Calculated properties

Crystal & Symmetry & Case & Theory & Work function [eV] \\
\hline
rhombohedral Al$_2$NiSr (11$\bar{2}$0) surface & R$\bar{3}$m & 12.5 Å thick film & HSE & 3.5 \\